First-principles data

Task: estimate the LDA result for a 2D sheet of GaTe (+1.6% biaxial strain in its plane).
Answer: CBM effective mass 0.26 m0

Task: estimate the BLYP result for Mn2SSe (P3m1, No. 156) (remark: not the ground state).
Answer: formation energy -0.6 eV atom⁻¹

Q: What does r²SCAN give for LiNbO2S (Cc, No. 9)?
A: The theoretical min. direct gap is 1.138 eV.

Q: What does revPBE give for MgPb2S2Se (Immm) (-3.6% biaxial strain in the (001) plane)?
A: The energy difference ΔE with respect to the unstrained lattice is 21.30 meV/atom and the mean in-plane stress (negative in compression) is -3.844 GPa.